First-principles data

- Fr3FeF6 (space group Fm-3m), (110) surface, film 6.8 angstroms in thickness: sX-LDA largest on-site spin moment 4.595 Bohr magnetons
- Ni4AuZn3 (space group Pmma), neutral Ni antisite on the Zn site (NiZn) (site 3 of 3), supercell size: 32 atoms: AM05 N(E) within ~0.4 eV of EF 0.787 states/eV per atom
- Ti2SnPtSe8 (space group C2/m), free-standing 2D crystal, N = 2 layers: HSE06+D3 electron affinity χ 5.24 eV
- BeH2 (space group I-42d), neutral F interstitial defect (F_i), supercell size: 48 atoms: HSE06 calculated widest DOS gap near the Fermi level EF 3.270 eV, calculated energy of the lowest unoccupied state relative to the highest occupied state 0.000 eV